NiPS (#60) was studied in r2SCAN+rVV10, where its density of states effective mass of holes equals 7.4 m_0, its effective DOS N_v (T = 300 K) equals 5e+20 per cm³ and its energy offset between the first and second valence bands equals 0.00 eV.